Simulation summary

| Formula | Space group | Theory | Result |
|---|---|---|---|
| LiCaCl3 | R3c | HSE06 | elastic constant C33 34.39 GPa; elastic constant C44 12.12 GPa; Poisson's ratio (Hill) 0.272; polycrystalline longitudinal elastic wave velocity vl 4.303 km/s; shear sound speed (polycrystalline) 2.407 km/s; Debye temperature derived from elastic moduli 277.7 K |
| ZrTiMo2N4 | Pmmm | MVS | density of states within about 0.2 eV of the Fermi energy 0.579 states/eV per atom |